Task: estimate the rVV10 result for Fe11Si5 (Pm-3m).
Answer: density of states within about 0.4 eV of the Fermi level 0.804 states/eV per atom, spin polarisation near the Fermi level 41.53 % and largest spin moment on one atom 2.563 μB

Task: estimate the r2SCAN meta-GGA result for a neutral vacancy on the antimony sublattice (site 1 of 4) in ordered InAs0.2Sb0.8 (Cm) (periodic cell with 30 atoms).
Answer: mean outward shift of the defect site's first shell of neighbours -0.288 Å and largest shift of a host atom 0.963 Å

Q: What does HSE06 hybrid DFT give for the ordered PbSe0.4Te0.6(100) surface (Immm) (film thickness 4.4 Å) (remark: doubtful: the cells may differ in a second way, such as a distortion that only some of them made, so their differences needn't come from the stated change)?
A: The surface energy is 0.2 J/m2.

Q: What does PET-OMAD-S (machine-learned potential) give for the ordered CsYS1.5Te0.5(11-20) surface (P3m1) (film thickness 8.3 Å)?
A: The surface energy is 0.5 J/m2.